First-principles data

At the DFT (r2SCAN) level, Ni5Al3 (Cmmm) (r2SCAN structure, axes c < a < b) shows an average Fermi velocity of 4.26 ×10⁵ m/s.
At the PBE0-D3(BJ)//ωB97X-D3(BJ) level, the gas-phase dissociative ionization e⁻ + SeO2F → SeOF⁺ + O + 2 e⁻ (remark: not checked against measurements) shows a thermodynamic threshold (T = 0 K) of 12.46 eV.
At the r2SCAN+rVV10 level, a free-standing (011) film of 6 cation layers cut from polar orthorhombic (Pca21) HfO2 (polar axis c, with 1 × (OH⁻ added on the positive face and H⁺ added on the negative face) per 37 Å² cell) (remark: not checked against measurements; sensitive to the arrangement of H; the k-mesh can miss a band edge) shows an Eea relative to the bulk conduction-band edge (positively polarised face) of 2.44 eV and an electron affinity χ of the negatively poled surface, referenced to the bulk conduction band minimum of 1.26 eV.
According to ωB97M-V//ωB97X-D3(BJ), gaseous Mo(O)EtCl (name: chloro(ethyl)oxomolybdenum) (remark: a ground state's spin is unsure) has a ground-state 2S + 1 value of 1.
According to ωB97X-D3(BJ), gaseous CH2Ph (name: benzyl radical) has a bond length r(C-H) of 1.094 Å, a shortest C–C bond length of 1.387 Å and a bond length r_max(C–C) of 1.426 Å.
At the RPBE level, a single Ru adatom on the Cu_0.75Ga_0.25 top layer of Cu(111) (remark: not checked against measurements; the added element's arrangement is assumed) shows a lowest hopping diffusion barrier of 0.106 eV and an activation energy for adatom exchange with a surface atom of 0.456 eV.
According to rev-vdW-DF2, RhF2 adsorbed on Al/Rh-terminated RhAl(110) has an adsorbate net charge from Bader charge analysis of -1.26 e, an adsorbate-induced work function change, one adsorbate per 1.01 nm² of 0.01 eV and a highest harmonic vibrational frequency of the adsorbate of 441 cm^-1.
According to r2SCAN+rVV10, the etch step CHF3(g) → CHF2 (on 1 Rh) + F (on 1 Rh) (CHF3 breaking its C-F bond) on clean (111) surface of rhodium (0.99 nm² cell) (remark: r2SCAN+rVV10's magnetism here may be an artefact) has a F-C separation at the saddle point (bond broken in the reaction) of 2.33 Å and a lower bound on the magnitude of the transition-state imaginary frequency of 112 cm^-1.